Calculated properties

PBEsol gives MnCo$_{5}$Al$_{4}$ (P4/mmm) an average transport spin polarization P (phonon scattering only) of -67 %, a max. current spin polarization P$_{max}$ over all directions (e–ph scattering only) of 71 %, an unsigned mean current spin polarisation with phonon scattering alone of 67 % and a ρ$_{el}$-ph (T = 300 K, lowest-resistivity direction) of 10.32 μΩ·cm.
PBEsol gives Mn$_{2}$Ni$_{5}$Ge (Pbam) an average transport spin polarization P (phonon scattering only) of 77 %, a max. current spin polarization P$_{max}$ over all directions (e–ph scattering only) of 83 %, an unsigned mean current spin polarisation with phonon scattering alone of 77 % and a ρ$_{el}$-ph (T = 300 K, lowest-resistivity direction) of 10.70 μΩ·cm.
PBEsol gives Fe$_{2}$Pd$_{5}$ (C2/c) an average transport spin polarization P (phonon scattering only) of 97 %, a max. current spin polarization P$_{max}$ over all directions (e–ph scattering only) of 97 %, an unsigned mean current spin polarisation with phonon scattering alone of 97 % and a ρ$_{el}$-ph (T = 300 K, lowest-resistivity direction) of 4.44 μΩ·cm.